BaW6O18 (P6mm), biaxially strained by +1.5% in the (0001) plane
functional: DFT (r2SCAN)
density of states N(E) averaged over approximately EF ± 0.4 eV: 0.169 states/eV per atom